Computed values

gas-phase dissociative electron attachment e⁻ + PMe2(iPr) → PMe2⁻ + iPr
functional: r²SCAN-D4//ωB97X-D3(BJ)
remark: not checked against measurements
thermodynamic threshold (T = 0 K): 2.10 eV

dissociative electron attachment to gas-phase H₃PO₄ yielding H⁻ and HOPO₂OH, parent molecule: phosphoric acid
functional: r²SCAN-D4//ωB97X-D3(BJ)
remark: not checked against measurements
thermodynamic threshold (T = 0 K): 3.72 eV

the gas-phase dissociative electron attachment e⁻ + Ir(C5Me5) → Ir + C5Me5⁻
functional: r²SCAN-D4//ωB97X-D3(BJ)
remark: not checked against measurements; includes a large, rough spin-orbit shift; a ground state's spin is unsure
thermodynamic threshold (T = 0 K): 2.06 eV

gas-phase dissociative electron attachment e⁻ + Ir(hfac)(CO) → Ir(hfac)⁻ + CO, hfac: hexafluoroacetylacetonato
functional: PBE0-D3(BJ)//ωB97X-D3(BJ)
remark: not checked against measurements
thermodynamic threshold (T = 0 K): 1.34 eV

dissociative electron attachment to gas-phase GaClI₂ yielding I⁻ and GaClI
functional: CCSD(T)//ωB97X-D3(BJ)
remark: not checked against measurements
thermodynamic threshold (T = 0 K): -0.11 eV

electron-impact ion-pair formation from gas-phase HfHCl₂ giving HfHCl⁺ and Cl⁻
functional: CCSD(T)//ωB97X-D3(BJ)
remark: not checked against measurements
thermodynamic threshold (T = 0 K): 9.05 eV

gas-phase dissociative attachment (e + SbO(OH) → OH⁻ + SbO)
functional: CCSD(T)//ωB97X-D3(BJ)
remark: not checked against measurements
thermodynamic threshold (T = 0 K): 1.91 eV

the gas-phase ion-pair formation e⁻ + NiOF → NiO⁺ + F⁻ + e⁻
functional: B2GP-PLYP-D3(BJ)//ωB97X-D3(BJ)
remark: not checked against measurements
thermodynamic threshold (T = 0 K): 10.61 eV

dissociative electron capture by gaseous CF₃OH to give CF₃O⁻ and atomic hydrogen, parent molecule: trifluoromethanol
functional: ωB97M-V//ωB97X-D3(BJ)
remark: not checked against measurements
thermodynamic threshold (T = 0 K): 0.56 eV

electron-impact ion-pair formation from gas-phase VCl₂ giving VCl⁺ and Cl⁻
functional: r²SCAN-D4//ωB97X-D3(BJ)
remark: not checked against measurements
thermodynamic threshold (T = 0 K): 8.75 eV

the gas-phase ion-pair formation e⁻ + Mo(C2H4)(CO)2 → Mo(CO)2⁻ + C2H4⁺ + e⁻
functional: PBE0-D3(BJ)//ωB97X-D3(BJ)
remark: not checked against measurements
thermodynamic threshold (T = 0 K): 10.93 eV

gas-phase dissociative ionization e⁻ + Cu(OH)(Me-amd) → Cu(Me-amd) + OH⁺ + 2 e⁻, Me-amd: N,N'-dimethylacetamidinato
functional: ωB97M-V//ωB97X-D3(BJ)
remark: not checked against measurements; the double hybrid and the other functionals disagree
thermodynamic threshold (T = 0 K): 16.14 eV